According to DFT-r2SCAN, La6 Mg23 S1 (space group Fm-3m) has a states at the Fermi level of 0.72 per eV per atom. At the DFT-r2SCAN level, Ga6 Sc5 Zr1 (space group Cmmm) shows an absorption of a small sphere in water (400 to 700 nm) of 13 μm²/μm³ and an absorption of a small sphere in water (700 to 1350 nm) of 3.8 μm²/μm³.